| formula | system | functional | remark | mean ICOHP of the intact back bonds to Al before the modification (surface Al bonded to 3 N of the added atoms) [eV] | mean ICOHP of the intact back bonds to Al after the modification (surface Al bonded to 3 N of the added atoms) [eV] |
|---|---|---|---|---|---|
| initially bare Al(100), after adsorbing 12.6 N per nm² | 1.27 nm² cell | r2SCAN+rVV10 | a rebuilt layer, which a real surface needn't reach; from a provisional projection | -2.11 | -0.69 |